Simulation summary

1. CaCo₂SiB (No. 107): r²SCAN product of resistivity and electron mean free path along the least favourable axis 17.2 ×10⁻¹⁶ Ω m²
2. Ba₄Sr₄Ca₅ (No. 87): r²SCAN product of resistivity and electron mean free path along the least favourable axis 98.7 ×10⁻¹⁶ Ω m², charge-current spin polarization Pj 51 %
3. Ag₃Al₄ (No. 160): r²SCAN product of resistivity and electron mean free path along the least favourable axis 13.2 ×10⁻¹⁶ Ω m²
4. La₂AuGa₇ (No. 115): r²SCAN product of resistivity and electron mean free path along the least favourable axis 88.0 ×10⁻¹⁶ Ω m²